[r2SCAN+U] V₇Ti₅O₂₈ [R3]: elastic shear modulus = 32 GPa, E-modulus = 83 GPa
[DFT-PBEsol] PdAu3Re4N8 [P63/mmc]: elastic shear modulus = 124 GPa, E-modulus = 325 GPa
[r2SCAN+D4] Te₆S₃O₂₀ [Pmn2₁]: elastic shear modulus = 21 GPa, E-modulus = 52 GPa
[DFT-r2SCAN] GaTaSi [Fdd2]: elastic shear modulus = 113 GPa, E-modulus = 277 GPa
[r2SCAN+rVV10] TaAgCs₂TeS₃ [Cc]: elastic shear modulus = 5 GPa, E-modulus = 14 GPa
[DFT-r2SCAN] Ta₂Ti₂LiN₅ [R-3m]: elastic shear modulus = 131 GPa, E-modulus = 328 GPa
[DFT-r2SCAN] La5Ir2O12 [C2/m]: elastic shear modulus = 54 GPa, E-modulus = 145 GPa
[DFT-r2SCAN] TaW6Pt [P4/nmm]: elastic shear modulus = 134 GPa, E-modulus = 350 GPa
[r2SCAN+U+rVV10] Mn(AsF6)2 [R-3]: elastic shear modulus = 14 GPa, E-modulus = 35 GPa
[DFT-r2SCAN] Ir₃MgB₄ [Cmcm]: elastic shear modulus = 122 GPa, E-modulus = 317 GPa
[r2SCAN+rVV10] Li₃AsSe₄ [I-42m]: elastic shear modulus = 10 GPa, E-modulus = 28 GPa
[r2SCAN+rVV10] AlGa₂Se₃ [P-31m]: elastic shear modulus = 18 GPa, E-modulus = 46 GPa
[r2SCAN+rVV10] LiInSe₂ (lithium indium selenide) [P-4m2]: elastic shear modulus = 15 GPa, E-modulus = 41 GPa
[DFT-r2SCAN] Cd₂PbS₃ [P-3m1]: elastic shear modulus = 31 GPa, E-modulus = 82 GPa
[DFT-r2SCAN] NbHf₃RbN₅ [R3m]: elastic shear modulus = 107 GPa, E-modulus = 268 GPa
[DFT (LDA)] Pd₃Ta [P6₃/mmc]: elastic shear modulus = 103 GPa, E-modulus = 273 GPa
[r2SCAN+rVV10] AlGa₂Cs₃Te₆ [I-4m2]: elastic shear modulus = 18 GPa, E-modulus = 44 GPa
[r2SCAN+rVV10] InCdCs₂OF₅ [I4mm]: elastic shear modulus = 34 GPa, E-modulus = 87 GPa
[r2SCAN+rVV10] TcAs₂ [Im-3m]: elastic shear modulus = 103 GPa, E-modulus = 256 GPa
[r2SCAN+rVV10] Pb4Zr3TiO12 [Pm]: elastic shear modulus = 55 GPa, E-modulus = 144 GPa
[DFT-r2SCAN] NaZr2Ta4Bi2 [I4/mmm]: elastic shear modulus = 29 GPa, E-modulus = 76 GPa
[DFT-r2SCAN] Li2NbO3 [Immm]: elastic shear modulus = 101 GPa, E-modulus = 247 GPa
[DFT-r2SCAN] Zr2SbN2 [P63/mmc]: elastic shear modulus = 32 GPa, E-modulus = 90 GPa
[DFT-r2SCAN] BaPbAl₄O₁₄B₄ [R-3]: elastic shear modulus = 31 GPa, E-modulus = 84 GPa
[DFT-r2SCAN] Ir8Si [Cmmm]: elastic shear modulus = 177 GPa, E-modulus = 451 GPa
[DFT-r2SCAN] ZnZr₅Sb₃ [P6₃/mcm]: elastic shear modulus = 75 GPa, E-modulus = 187 GPa
[r2SCAN+rVV10] Li2MgCl4 [Imma]: elastic shear modulus = 15 GPa, E-modulus = 39 GPa
[DFT-r2SCAN] Cu₁₇SiP₉ [I-4m2]: elastic shear modulus = 47 GPa, E-modulus = 126 GPa
[DFT-r2SCAN] Ga₃Hf₄ [I-43d]: elastic shear modulus = 58 GPa, E-modulus = 151 GPa
[DFT-r2SCAN] MgSiB₂O₆ [R-3]: elastic shear modulus = 119 GPa, E-modulus = 293 GPa
[r2SCAN+U] NaCa3CeV3O13 [P-1]: elastic shear modulus = 36 GPa, E-modulus = 95 GPa
[r2SCAN+rVV10] MgSb6 [C2/m]: elastic shear modulus = 10 GPa, E-modulus = 24 GPa